We ran DFT (r2SCAN) on Ti7WAl24 in P4/mmm and found that its bulk modulus is 121 GPa. When orthorhombic RhBi₃ in Pnma, no. 62 is calculated with r2SCAN+rVV10, the bulk modulus is 49 GPa. We ran r2SCAN+rVV10 on tetragonal CdBeTe₂ in I-42d, no. 122 and found that its bulk modulus is 51 GPa. We ran r2SCAN+U on beta-NiUO₄ and found that its bulk modulus is 122 GPa.